Formula & Symmetry & System & Functional & Remark & Workfunction [eV] \\
\hline
GePdRuSi(010) surface & Pmn2$_1$ & t$_{film}$ = 11.3 Å & rev-vdW-DF2 & doubtful & 4.90 \\